[LAK] rhombohedral AsSnPS6 (space group #146): reciprocal of the direction-averaged inverse hole effective mass = 0.521 m_e
[evGW0@PBEsol] MgZn5S4Se2 (space group P3m1), at 2 GPa: calculated direct band gap = 3.000 eV